Formula; Symmetry; Case; Method; Workfunction [eV]
Au4Cd2Sr; I4/mmm, tetragonal; (211) surface; r²SCAN; 3.86